Relaxed structures from a DFT study of these cases:
- MoO2Cl2 adsorbed on a full inhibitor layer of aniline (bound by aniline + OH* → C6H6N* + H2O; 4.6 per nm²) on hydroxylated monoclinic HfO2(-111), with 2.3 terminal OH and 2.3 bridging OH per nm²
- the reaction [C6H5N]H* + MoO2Cl2 → [C6H5N]MoOCl2(OH)* at a full inhibitor layer of aniline (bound by aniline + OH* → C6H6N* + H2O; 4.6 per nm²) on hydroxylated monoclinic HfO2(-111), with 2.3 terminal OH and 2.3 bridging OH per nm²
- the reaction MoO2Cl2 → MoO2Cl* + Cl* at a full inhibitor layer of aniline (bound by aniline + OH* → C6H6N* + H2O; 4.6 per nm²) on hydroxylated monoclinic HfO2(-111), with 2.3 terminal OH and 2.3 bridging OH per nm²
- MoO2Cl2 adsorbed on a full inhibitor layer of aniline (bound by aniline + OH* → C6H6N* + H2O; 4.6 per nm²), less one molecule per cell, on hydroxylated monoclinic HfO2(-111), with 2.3 terminal OH and 2.3 bridging OH per nm²
- the reaction MoO2Cl2 → MoO2Cl* + Cl* at a full inhibitor layer of aniline (bound by aniline + OH* → C6H6N* + H2O; 4.6 per nm²), less one molecule per cell, on hydroxylated monoclinic HfO2(-111), with 2.3 terminal OH and 2.3 bridging OH per nm²
- the reaction [C6H5N]H* + MoO2Cl2 → [C6H5N]MoOCl2(OH)* at a full inhibitor layer of aniline (bound by aniline + OH* → C6H6N* + H2O; 4.6 per nm²), less one molecule per cell, on hydroxylated monoclinic HfO2(-111), with 2.3 terminal OH and 2.3 bridging OH per nm²
- the reaction O-H* + MoO2Cl2 → O-MoO2Cl* + HCl at a full inhibitor layer of aniline (bound by aniline + OH* → C6H6N* + H2O; 4.6 per nm²), less one molecule per cell, on hydroxylated monoclinic HfO2(-111), with 2.3 terminal OH and 2.3 bridging OH per nm²

They can include metastable forms and reference structures, such as a clean host or a free molecule. Learned potentials proposed many of the starting structures, and made any amorphous part.

A slab (C36Cl2H42Hf36MoN6O74), relaxed in r2SCAN+rVV10 with the first 45 atoms held:
197
Lattice="11.8704 0 0 -4.9449 11.0328 0 0 0 32.5" pbc="T T F"
H 5.751 0.775 6.004
H 0.148 4.439 6
H 6.411 8.122 6.001
O 6.536 0.742 6.556
O 0.933 4.409 6.553
O 7.196 8.091 6.554
H 7.313 2.317 6.789
H 1.708 5.995 6.787
H -3.897 9.674 6.787
O 7.827 3.063 7.194
O 2.221 6.74 7.193
O -3.384 10.418 7.194
O 10.59 0.437 7.717
O 4.985 4.115 7.717
O -0.62 7.793 7.717
O 4.18 0.523 7.891
O -1.425 4.201 7.891
O 4.84 7.878 7.891
O 1.743 1.992 8.309
Hf 9.5 2.307 8.263
O 8.008 5.67 8.308
Hf 3.895 5.984 8.263
O 2.403 9.348 8.307
Hf -1.71 9.662 8.263
Hf 6.26 0.164 8.485
O 8.253 0.694 8.528
Hf 3.756 2.563 8.468
Hf 0.655 3.841 8.484
O 2.648 4.372 8.528
Hf -1.849 6.241 8.467
Hf 6.92 7.519 8.484
O -2.957 8.05 8.527
Hf 4.416 9.918 8.467
Hf 0.508 0.409 8.787
Hf 6.774 4.087 8.787
Hf 1.168 7.764 8.787
O 5.817 2.115 9.188
O 0.213 5.793 9.187
O 6.478 9.47 9.187
O -0.555 2.245 9.378
O 5.71 5.923 9.378
O 0.105 9.6 9.378
O 8.502 3.201 9.729
O 2.897 6.879 9.728
O -2.708 10.556 9.728
O 3.703 2.785 10.435
O -1.901 6.463 10.434
O 4.364 10.14 10.434
O 6.619 0.15 10.784
O 1.014 3.828 10.785
O 7.279 7.505 10.785
O 0.204 0.302 10.941
O 6.469 3.98 10.942
O 0.864 7.657 10.941
Hf 5.492 1.977 11.292
Hf -0.112 5.655 11.292
Hf 6.153 9.332 11.291
Hf -0.263 2.284 11.549
Hf 6.002 5.962 11.548
Hf 0.397 9.639 11.548
O 4.221 0.411 11.59
O -1.384 4.089 11.59
O 4.881 7.767 11.59
O 9.638 1.678 11.712
Hf 8.512 3.493 11.748
O 4.032 5.356 11.712
Hf 2.906 7.17 11.749
O -1.573 9.034 11.713
Hf -2.699 10.849 11.749
Hf 8.358 0.119 11.999
Hf 2.752 3.797 12.001
Hf -2.852 7.474 12
O 1.775 1.798 12.344
O 8.041 5.475 12.342
O 2.435 9.153 12.342
O 7.235 1.951 12.498
O 1.63 5.628 12.499
O -3.975 9.306 12.498
O 4.535 2.96 12.858
O -1.069 6.635 12.859
O 5.196 10.314 12.857
O -0.224 2.63 13.579
O 6.042 6.307 13.576
O 0.436 9.984 13.577
O 8.811 3.535 13.909
O 3.205 7.212 13.909
O -2.402 10.891 13.91
O 2.422 3.672 14.114
O -3.183 7.349 14.112
O 3.081 11.027 14.111
Hf 1.486 1.682 14.494
Hf 7.754 5.36 14.49
Hf 2.146 9.038 14.492
Hf 7.627 1.969 14.818
Hf 4.503 3.212 14.814
Hf 2.024 5.647 14.824
Hf -1.102 6.889 14.816
Hf -3.583 9.325 14.822
Hf 5.163 10.567 14.813
O 0.24 0.123 14.93
O 5.659 1.395 14.86
O 6.506 3.801 14.927
O 0.056 5.071 14.866
O 0.901 7.478 14.929
O 6.32 8.75 14.861
Hf -1.251 3.493 15.038
Hf 5.015 7.172 15.034
Hf -0.592 10.849 15.035
O 9.712 1.552 15.331
O 4.11 5.23 15.331
O -1.498 8.908 15.33
O 3.27 1.656 15.54
O -2.335 5.332 15.541
O 3.931 9.012 15.539
N 0.407 2.708 16.282
N 6.683 6.392 16.272
N 1.068 10.069 16.274
H 1.007 3.526 16.448
H 7.283 7.21 16.437
H 1.665 10.888 16.439
N 7.617 1.77 16.939
N 2.02 5.45 16.945
N -3.591 9.129 16.943
H 5.301 3.108 17.084
H -0.28 6.804 17.081
H 5.949 10.446 17.09
H 8.524 1.451 17.266
H 2.926 5.129 17.274
H -2.682 8.817 17.27
H 2.214 1.264 17.623
C 0.246 2.102 17.573
H 8.478 4.936 17.622
C 6.516 5.789 17.561
H 2.863 8.606 17.603
C 0.905 9.466 17.565
C 5.472 2.416 17.904
H 10.131 2.891 17.874
C -0.124 6.105 17.899
H 4.535 6.594 17.853
C 6.129 9.757 17.912
H -1.07 10.277 17.876
C 6.718 1.78 17.99
C 1.117 5.462 17.994
C 7.38 9.133 17.996
C 1.292 1.406 18.175
C 7.553 5.082 18.167
C 1.946 8.757 18.16
C -0.93 2.301 18.301
C 5.337 5.994 18.28
C -0.265 9.677 18.298
H 3.595 2.846 18.824
H -2.012 6.534 18.793
H 4.241 10.155 18.823
C 4.548 2.345 18.933
C -1.062 6.032 18.915
C 5.201 9.669 18.937
C 7.018 1.144 19.21
C 1.403 4.821 19.215
C 7.685 8.499 19.216
H 7.989 0.675 19.324
H 2.37 4.348 19.345
H -3.208 8.045 19.334
C 1.175 0.941 19.479
C 7.419 4.605 19.465
C 1.831 8.292 19.464
C 10.822 1.829 19.601
C 5.2 5.508 19.572
C -0.382 9.207 19.599
H 2.008 0.412 19.93
H 8.24 4.06 19.917
H 2.655 7.75 19.913
C 4.845 1.672 20.111
C -0.781 5.35 20.092
H 4.272 5.685 20.103
C 5.502 8.993 20.112
C 6.105 1.096 20.248
C 0.007 1.152 20.199
H 9.908 2.014 20.154
C 0.475 4.769 20.24
C 6.243 4.812 20.173
C 0.669 8.516 20.19
H -1.291 9.402 20.157
C 6.769 8.434 20.251
H 4.121 1.63 20.915
H -1.518 5.296 20.885
H 4.772 8.926 20.91
H 6.372 0.581 21.164
H -0.086 0.78 21.212
H 0.729 4.24 21.152
H 6.131 4.412 21.172
H 7.041 7.919 21.166
H 0.581 8.142 21.203
O 3.431 4.219 22.124
O 2.658 6.801 22.233
Mo 3.415 5.584 23.101
Cl 5.523 6.212 23.573
Cl 2.243 5.153 24.974

A slab (C36Cl2H42Hf36MoN6O74), relaxed in r2SCAN+rVV10 with the first 45 atoms held:
197
Lattice="11.8704 0 0 -4.9449 11.0328 0 0 0 32.5" pbc="T T F"
H 5.751 0.775 6.004
H 0.148 4.439 6
H 6.411 8.122 6.001
O 6.536 0.742 6.556
O 0.933 4.409 6.553
O 7.196 8.091 6.554
H 7.313 2.317 6.789
H 1.708 5.995 6.787
H -3.897 9.674 6.787
O 7.827 3.063 7.194
O 2.221 6.74 7.193
O -3.384 10.418 7.194
O 10.59 0.437 7.717
O 4.985 4.115 7.717
O -0.62 7.793 7.717
O 4.18 0.523 7.891
O -1.425 4.201 7.891
O 4.84 7.878 7.891
O 1.743 1.992 8.309
Hf 9.5 2.307 8.263
O 8.008 5.67 8.308
Hf 3.895 5.984 8.263
O 2.403 9.348 8.307
Hf -1.71 9.662 8.263
Hf 6.26 0.164 8.485
O 8.253 0.694 8.528
Hf 3.756 2.563 8.468
Hf 0.655 3.841 8.484
O 2.648 4.372 8.528
Hf -1.849 6.241 8.467
Hf 6.92 7.519 8.484
O -2.957 8.05 8.527
Hf 4.416 9.918 8.467
Hf 0.508 0.409 8.787
Hf 6.774 4.087 8.787
Hf 1.168 7.764 8.787
O 5.817 2.115 9.188
O 0.213 5.793 9.187
O 6.478 9.47 9.187
O -0.555 2.245 9.378
O 5.71 5.923 9.378
O 0.105 9.6 9.378
O 8.502 3.201 9.729
O 2.897 6.879 9.728
O -2.708 10.556 9.728
O 3.704 2.785 10.435
O -1.901 6.463 10.434
O 4.364 10.14 10.435
O 6.619 0.151 10.785
O 1.013 3.828 10.786
O 7.279 7.506 10.785
O 0.203 0.302 10.942
O 6.468 3.979 10.942
O 0.863 7.657 10.942
Hf 5.492 1.977 11.293
Hf -0.113 5.655 11.292
Hf 6.152 9.333 11.292
Hf -0.264 2.285 11.548
Hf 6.002 5.962 11.548
Hf 0.397 9.64 11.548
O 4.221 0.412 11.588
O -1.385 4.089 11.589
O 4.881 7.766 11.589
O 9.637 1.678 11.713
Hf 8.511 3.493 11.749
O 4.032 5.356 11.712
Hf 2.906 7.171 11.748
O -1.573 9.034 11.713
Hf -2.699 10.85 11.748
Hf 8.358 0.119 12.001
Hf 2.753 3.797 12
Hf -2.852 7.473 12
O 1.774 1.799 12.342
O 8.04 5.475 12.343
O 2.435 9.154 12.343
O 7.235 1.951 12.5
O 1.63 5.629 12.499
O -3.975 9.306 12.499
O 4.534 2.957 12.859
O -1.071 6.634 12.858
O 5.194 10.312 12.859
O -0.225 2.631 13.578
O 6.041 6.308 13.577
O 0.436 9.988 13.578
O 8.809 3.536 13.909
O 3.205 7.215 13.908
O -2.399 10.893 13.907
O 2.42 3.672 14.113
O -3.184 7.349 14.113
O 3.081 11.027 14.114
Hf 1.486 1.684 14.492
Hf 7.75 5.36 14.492
Hf 2.146 9.039 14.491
Hf 7.628 1.97 14.819
Hf 4.501 3.211 14.817
Hf 2.023 5.648 14.816
Hf -1.104 6.887 14.816
Hf -3.58 9.326 14.812
Hf 5.162 10.565 14.818
O 0.24 0.125 14.919
O 5.659 1.396 14.863
O 6.504 3.802 14.926
O 0.054 5.073 14.859
O 0.899 7.481 14.921
O 6.321 8.75 14.86
Hf -1.253 3.495 15.036
Hf 5.013 7.173 15.035
Hf -0.592 10.851 15.036
O 9.711 1.552 15.333
O 4.104 5.231 15.33
O -1.499 8.908 15.329
O 3.267 1.655 15.543
O -2.339 5.331 15.542
O 3.927 9.009 15.542
N 0.409 2.717 16.279
N 6.672 6.392 16.278
N 1.069 10.073 16.279
H 1.007 3.537 16.439
H 7.27 7.211 16.442
H 1.666 10.893 16.442
N 7.614 1.783 16.943
N 2.006 5.464 16.939
N -3.591 9.149 16.936
H -0.275 6.852 17.039
H 6.015 10.558 17.032
H 5.327 3.162 17.06
H 8.516 1.461 17.28
H 2.905 5.142 17.283
H -2.695 8.82 17.281
H 2.198 1.266 17.635
C 0.24 2.126 17.575
H 8.453 4.934 17.642
C 6.497 5.799 17.573
H 2.854 8.603 17.622
C 0.901 9.475 17.572
C 6.129 9.843 17.843
C 5.467 2.459 17.878
H 10.131 2.937 17.863
C -0.148 6.143 17.854
H 4.517 6.61 17.852
H -1.072 10.297 17.873
C 6.703 1.807 17.984
C 1.086 5.49 17.973
C 7.357 9.178 17.966
C 1.277 1.423 18.184
C 7.531 5.095 18.188
C 1.935 8.76 18.173
C -0.936 2.342 18.296
C 5.319 6.017 18.29
C -0.273 9.692 18.298
H -2.045 6.598 18.718
H 4.23 10.303 18.697
H 3.58 2.916 18.763
C 5.17 9.786 18.839
C 4.524 2.402 18.891
C -1.102 6.086 18.856
C 6.975 1.171 19.211
C 1.35 4.863 19.205
C 7.609 8.537 19.194
H 7.938 0.692 19.347
H -3.304 8.049 19.34
H 2.316 4.394 19.355
C 1.148 0.966 19.49
C 7.399 4.646 19.496
C 1.803 8.285 19.472
C 10.804 1.88 19.598
C 5.183 5.559 19.593
C -0.405 9.213 19.594
H 1.971 0.426 19.946
H 2.617 7.722 19.916
H 8.22 4.107 19.957
C -0.843 5.413 20.043
C 5.419 9.104 20.023
C 4.792 1.725 20.073
H 9.889 2.077 20.146
H 4.265 5.752 20.137
H -1.32 9.406 20.145
C 6.042 1.136 20.233
C -0.021 1.193 20.204
C 0.409 4.831 20.219
C 6.229 4.878 20.206
C 0.635 8.509 20.188
C 6.663 8.506 20.203
H -1.59 5.376 20.827
H 4.667 9.078 20.802
H 4.052 1.687 20.864
H 0.652 4.328 21.148
H 6.886 7.986 21.127
H 6.288 0.62 21.154
H -0.123 0.827 21.218
H 6.124 4.523 21.224
H 0.525 8.117 21.192
O 2.784 6.21 22.134
O 5.21 7.088 22.907
Cl 2.841 9.273 23.153
Mo 3.576 7.15 23.276
Cl 3.241 6.286 25.326

A slab (C36Cl2H42Hf36MoN6O74), relaxed in r2SCAN+rVV10 with the first 45 atoms held:
197
Lattice="11.8704 0 0 -4.9449 11.0328 0 0 0 32.5" pbc="T T F"
H 5.751 0.775 6.004
H 0.148 4.439 6
H 6.411 8.122 6.001
O 6.536 0.742 6.556
O 0.933 4.409 6.553
O 7.196 8.091 6.554
H 7.313 2.317 6.789
H 1.708 5.995 6.787
H -3.897 9.674 6.787
O 7.827 3.063 7.194
O 2.221 6.74 7.193
O -3.384 10.418 7.194
O 10.59 0.437 7.717
O 4.985 4.115 7.717
O -0.62 7.793 7.717
O 4.18 0.523 7.891
O -1.425 4.201 7.891
O 4.84 7.878 7.891
O 1.743 1.992 8.309
Hf 9.5 2.307 8.263
O 8.008 5.67 8.308
Hf 3.895 5.984 8.263
O 2.403 9.348 8.307
Hf -1.71 9.662 8.263
Hf 6.26 0.164 8.485
O 8.253 0.694 8.528
Hf 3.756 2.563 8.468
Hf 0.655 3.841 8.484
O 2.648 4.372 8.528
Hf -1.849 6.241 8.467
Hf 6.92 7.519 8.484
O -2.957 8.05 8.527
Hf 4.416 9.918 8.467
Hf 0.508 0.409 8.787
Hf 6.774 4.087 8.787
Hf 1.168 7.764 8.787
O 5.817 2.115 9.188
O 0.213 5.793 9.187
O 6.478 9.47 9.187
O -0.555 2.245 9.378
O 5.71 5.923 9.378
O 0.105 9.6 9.378
O 8.502 3.201 9.729
O 2.897 6.879 9.728
O -2.708 10.556 9.728
O 3.704 2.786 10.434
O -1.901 6.464 10.435
O 4.365 10.14 10.434
O 6.619 0.152 10.784
O 1.014 3.829 10.786
O 7.28 7.506 10.786
O 0.203 0.301 10.943
O 6.469 3.98 10.943
O 0.863 7.657 10.943
Hf 5.494 1.978 11.292
Hf -0.113 5.657 11.293
Hf 6.155 9.333 11.292
Hf -0.263 2.286 11.548
Hf 6.003 5.964 11.548
Hf 0.396 9.641 11.548
O 4.221 0.412 11.586
O -1.384 4.089 11.587
O 4.882 7.767 11.585
O 9.638 1.679 11.713
Hf 8.512 3.495 11.748
O 4.032 5.357 11.712
Hf 2.908 7.173 11.747
O -1.573 9.034 11.714
Hf -2.698 10.848 11.748
Hf 8.359 0.118 11.999
Hf 2.753 3.795 11.998
Hf -2.851 7.472 12.003
O 1.775 1.799 12.342
O 8.04 5.477 12.343
O 2.435 9.156 12.34
O 7.236 1.951 12.5
O 1.632 5.629 12.499
O -3.974 9.305 12.502
O 4.534 2.958 12.858
O -1.073 6.631 12.862
O 5.194 10.311 12.859
O -0.223 2.633 13.577
O 6.042 6.312 13.578
O 0.437 9.992 13.576
O 8.809 3.538 13.907
O 3.21 7.219 13.904
O -2.399 10.893 13.908
O 2.421 3.672 14.112
O -3.183 7.349 14.119
O 3.082 11.028 14.111
Hf 1.486 1.685 14.49
Hf 7.751 5.361 14.494
Hf 2.147 9.042 14.487
Hf 7.627 1.972 14.811
Hf 4.501 3.213 14.816
Hf 2.026 5.652 14.804
Hf -1.104 6.885 14.824
Hf -3.579 9.327 14.817
Hf 5.162 10.567 14.817
O 0.241 0.126 14.918
O 5.658 1.4 14.86
O 6.504 3.804 14.924
O 0.056 5.074 14.86
O 0.901 7.484 14.906
O 6.323 8.753 14.865
Hf -1.253 3.497 15.035
Hf 5.014 7.176 15.037
Hf -0.592 10.853 15.037
O 9.712 1.555 15.327
O 4.103 5.233 15.328
O -1.496 8.91 15.335
O 3.267 1.657 15.543
O -2.339 5.327 15.545
O 3.929 9.011 15.54
N 0.404 2.716 16.28
N 6.676 6.393 16.28
N 1.072 10.08 16.274
H 1.006 3.534 16.44
H 7.279 7.208 16.446
H 1.671 10.9 16.43
N 7.615 1.781 16.934
N 2 5.483 16.931
N -3.592 9.154 16.946
H -0.204 6.98 17.004
H 6.004 10.544 17.034
H 5.303 3.132 17.081
H 8.519 1.459 17.263
H 2.882 5.133 17.293
H -2.692 8.836 17.291
H 2.218 1.313 17.649
C 0.239 2.122 17.574
C 6.478 5.808 17.574
H 2.853 8.608 17.614
C 0.906 9.494 17.572
H 8.43 4.937 17.69
C -0.148 6.232 17.794
H 4.494 6.626 17.808
C 6.122 9.833 17.848
C 5.471 2.437 17.9
H 10.11 2.886 17.851
C 1.053 5.521 17.936
H -1.06 10.33 17.879
C 6.716 1.797 17.985
C 7.356 9.179 17.975
C 1.291 1.448 18.193
C 7.496 5.104 18.215
C 1.938 8.775 18.17
C -0.946 2.312 18.29
C 5.285 6.03 18.264
C -0.261 9.723 18.303
H -2.052 6.746 18.601
H 4.217 10.282 18.692
H 3.608 2.897 18.837
C -1.137 6.191 18.761
C 5.16 9.773 18.841
C 4.554 2.38 18.937
C 7.018 1.166 19.207
C 1.245 4.844 19.156
C 7.606 8.546 19.209
H 7.989 0.698 19.324
H 2.173 4.306 19.319
H -3.303 8.07 19.366
C 1.17 0.998 19.502
C 7.329 4.653 19.519
C 1.813 8.311 19.473
C 10.801 1.853 19.594
C 5.113 5.567 19.56
C -0.389 9.253 19.603
C -0.953 5.473 19.934
H 2.632 7.756 19.917
H 2.007 0.489 19.967
H 8.134 4.107 19.998
C 5.406 9.097 20.028
C 4.851 1.705 20.113
H 9.88 2.031 20.137
C 0.263 4.823 20.13
H 4.177 5.759 20.074
C 6.108 1.124 20.248
C -0.008 1.199 20.209
C 6.14 4.883 20.198
C 0.653 8.549 20.197
C 6.655 8.511 20.213
H -1.297 9.458 20.159
H -1.73 5.441 20.689
H 4.651 9.058 20.804
H 4.133 1.674 20.922
H 0.428 4.246 21.032
H 6.884 7.998 21.14
H 6.377 0.613 21.166
H -0.105 0.838 21.226
H 6.006 4.51 21.207
H 0.551 8.177 21.21
O 3.021 3.876 21.784
Cl 3.116 6.989 22.643
Mo 2.774 4.824 23.146
Cl 0.72 4.448 23.983
O 3.918 4.344 24.273

A slab (C36Cl2H42Hf36MoN6O74), relaxed in r2SCAN+rVV10 with the first 45 atoms held:
197
Lattice="11.8704 0 0 -4.9449 11.0328 0 0 0 32.5" pbc="T T F"
H 5.751 0.775 6.004
H 0.148 4.439 6
H 6.411 8.122 6.001
O 6.536 0.742 6.556
O 0.933 4.409 6.553
O 7.196 8.091 6.554
H 7.313 2.317 6.789
H 1.708 5.995 6.787
H -3.897 9.674 6.787
O 7.827 3.063 7.194
O 2.221 6.74 7.193
O -3.384 10.418 7.194
O 10.59 0.437 7.717
O 4.985 4.115 7.717
O -0.62 7.793 7.717
O 4.18 0.523 7.891
O -1.425 4.201 7.891
O 4.84 7.878 7.891
O 1.743 1.992 8.309
Hf 9.5 2.307 8.263
O 8.008 5.67 8.308
Hf 3.895 5.984 8.263
O 2.403 9.348 8.307
Hf -1.71 9.662 8.263
Hf 6.26 0.164 8.485
O 8.253 0.694 8.528
Hf 3.756 2.563 8.468
Hf 0.655 3.841 8.484
O 2.648 4.372 8.528
Hf -1.849 6.241 8.467
Hf 6.92 7.519 8.484
O -2.957 8.05 8.527
Hf 4.416 9.918 8.467
Hf 0.508 0.409 8.787
Hf 6.774 4.087 8.787
Hf 1.168 7.764 8.787
O 5.817 2.115 9.188
O 0.213 5.793 9.187
O 6.478 9.47 9.187
O -0.555 2.245 9.378
O 5.71 5.923 9.378
O 0.105 9.6 9.378
O 8.502 3.201 9.729
O 2.897 6.879 9.728
O -2.708 10.556 9.728
O 3.702 2.792 10.436
O -1.9 6.452 10.432
O 4.358 10.124 10.429
O 6.618 0.142 10.78
O 1.023 3.843 10.801
O 7.269 7.497 10.792
O 0.203 0.303 10.936
O 6.466 3.988 10.95
O 0.868 7.65 10.943
Hf 5.486 1.985 11.305
Hf -0.11 5.653 11.289
Hf 6.153 9.33 11.282
Hf -0.262 2.29 11.532
Hf 0.398 9.638 11.543
O 4.221 0.405 11.572
O -1.387 4.094 11.591
Hf 5.991 5.963 11.607
O 4.885 7.762 11.606
O 9.638 1.683 11.696
O 4.024 5.355 11.724
Hf 2.92 7.175 11.747
O -1.573 9.03 11.701
Hf -2.694 10.846 11.735
Hf 8.5 3.495 11.754
Hf 8.354 0.131 11.978
Hf 2.779 3.773 12.025
Hf -2.854 7.473 11.983
O 1.788 1.793 12.327
O 2.439 9.143 12.345
O 8.018 5.487 12.354
O 7.233 1.949 12.487
O 1.638 5.642 12.542
O -3.981 9.304 12.487
O -1.065 6.643 12.843
O 5.196 10.319 12.833
O 4.531 2.935 12.875
O -0.198 2.628 13.552
O 0.443 10 13.568
O 5.956 6.254 13.68
O 8.815 3.508 13.898
O -2.393 10.869 13.879
O 3.251 7.213 13.955
O 8.022 0.018 14.073
O -3.189 7.356 14.084
O 2.441 3.672 14.155
Hf 1.499 1.639 14.462
Hf 7.73 5.36 14.491
Hf 2.15 9.059 14.487
Hf 1.982 5.698 14.74
Hf 7.613 1.943 14.847
O 0.058 5.067 14.835
Hf -1.117 6.9 14.794
Hf -3.586 9.319 14.779
Hf 5.165 10.605 14.774
O 0.241 0.1 14.855
O 5.651 1.378 14.89
Hf 4.521 3.158 14.913
O 6.52 3.771 14.854
O 0.897 7.49 14.896
O 6.305 8.75 14.913
Hf -1.254 3.48 14.988
Hf -0.602 10.816 15.042
Hf 4.996 7.232 15.22
O 9.741 1.565 15.306
O -1.495 8.892 15.292
O 3.255 1.588 15.547
O -2.316 5.323 15.476
O 3.931 9.105 15.499
O 3.903 5.233 15.562
N 0.41 2.606 16.22
H 1.188 3.265 16.262
N 6.858 6.396 16.306
H 7.252 7.343 16.344
N 1.072 10.066 16.257
H 1.694 10.888 16.333
N 7.698 1.49 16.949
H 1.296 4.658 16.876
H -0.822 5.898 16.885
N -3.512 9.272 16.894
O 4.933 3.593 16.99
H 7.9 3.987 17.028
N 1.791 5.54 17.034
H 8.7 1.377 17.08
H 5.802 10.141 17.106
H -2.605 8.904 17.154
C 0.239 2.245 17.606
C 7.136 5.909 17.633
C 1.029 9.619 17.62
H 1.922 0.926 17.689
H 5.056 1.509 17.672
Mo 3.739 4.674 17.697
Cl 4.104 7.159 17.658
C 7.734 4.673 17.846
H 3.145 9.507 17.753
H -1.1 9.816 17.829
H -1.434 3.581 17.865
C -0.427 6.169 17.852
C -4.227 9.528 18.045
C 6.316 9.968 18.045
C 0.938 6.021 18.099
C 7.133 1.467 18.233
O 2.639 3.496 18.176
C 1.158 1.435 18.265
C 2.221 9.443 18.309
C -0.164 9.608 18.339
C -0.721 2.919 18.356
C 5.762 1.531 18.49
H -2.386 6.516 18.623
H 6.398 7.644 18.642
C 6.904 6.705 18.756
C -1.336 6.419 18.865
C 8.137 4.296 19.114
H 9.047 1.295 19.184
H 8.647 3.363 19.232
C 5.607 10.117 19.224
H 4.572 10.421 19.181
H -2.63 8.9 19.32
C -3.637 9.296 19.299
C 7.978 1.367 19.351
C 1.369 6.151 19.416
C 1.184 1.396 19.649
C -0.715 2.855 19.745
H 2.413 6.066 19.677
C 2.233 9.282 19.686
C -0.147 9.488 19.719
C 5.284 1.641 19.789
Cl 4.546 4.863 19.83
H 4.215 1.73 19.942
C 7.267 6.3 20.032
H 1.951 0.818 20.147
C 7.9 5.088 20.223
C -0.901 6.483 20.179
H 3.177 9.146 20.202
H -1.437 3.427 20.313
H -1.07 9.56 20.28
C 0.26 2.112 20.394
C 0.452 6.347 20.441
C 1.051 9.331 20.4
C 7.537 9.474 20.477
C 6.205 9.876 20.454
C 7.503 1.459 20.647
C 6.145 1.634 20.879
H 7.031 6.943 20.87
H -1.611 6.641 20.981
H 8.201 4.755 21.209
H -3.84 9.275 21.422
H 5.644 10.006 21.371
H 8.206 1.412 21.474
H 0.299 2.094 21.477
H 0.82 6.406 21.458
H 1.057 9.258 21.48
H 5.759 1.733 21.886
